Computed values

Within HSEsol, TaTi2SiC4 in P3m1 (-2.4% uniaxial strain along [0001], other dimensions held) is found to have an average DOS within approximately ±0.2 eV of the Fermi level of 0.190 states/eV per atom, a strain energy of 6.995 meV per atom and a σ (uniaxial, tension positive) of -7.540 GPa. Within PBEsol, YCuAl2 in Cmcm is found to have a heat of formation of -0.47 eV/atom. Within SevenNet-0 (machine-learned potential), Y2Ru3Pt in R-3m is found to have a heat of formation of -0.53 eV/atom. Nb8Cr in I4/mmm was studied in r2SCAN, where its calculated electronic band gap equals 0.00 eV. WIr2Si2 in P-3m1 was studied in OFR2, where its average DOS within approximately ±0.2 eV of the Fermi level equals 0.685 states/eV per atom. ZrAgGa in P63/mmc was studied in r2SCAN, where its mean atomic volume equals 18.3 Å³/atom. Within PBEsol, TiCr5Ga2 in P-4m2 is found to have a mean atomic volume of 12.2 Å³/atom. Within PBEsol, HfZr2TiO8 in Pm is found to have a mean atomic volume of 19.7 Å³/atom. Within DD-r2SCANH, ZrPtGe in F-43m is found to have a calculated lowest direct bandgap of 2.427 eV. AgAuCl4 in C2/c ((001) biaxial strain, ε∥ = +2%, ε⊥ = 0) was studied in r2SCAN+D3(BJ), where its average nearest-neighbour interatomic distance equals 2.376 angstrom, its shortest Au nearest-neighbour distance equals 2.308 angstrom and its maximum first-shell bond length around gold equals 2.311 angstrom. Sn3C in R-3m was studied in AM05, where its mean atomic volume equals 20.5 Å³/atom. LiBa4CuC2O10 in I-42m (+0.75% uniaxial strain along [100]) was studied in r2SCAN, where its lowest Γ-point phonon frequency excluding acoustic modes (imaginary reported as negative) equals 60.90 cm-1.